{"formula": "melt-quenched amorphous InGaZnO₄ (quench rate 270 K/ps)", "case": "Ga atom (with a share of the trapped electrons; neighbours O at 1.86, 1.95 and 1.98 Å; nearest metal Ga at 2.45 Å; 1.48 Å from the defect) at an O vacancy (charge 0; the missing O was bonded to 1 In and 2 Ga; nearest metals Ga at 1.4 Å, Ga at 1.5 Å, In at 2.3 Å, In at 3.3 Å and In at 3.7 Å)", "xc": "DFT (r2SCAN)", "remark": "a learned potential made the glass; includes a lasting rearrangement of the glass", "increase in s-electron count within the atomic sphere relative to the same atom without the defect": 0.11}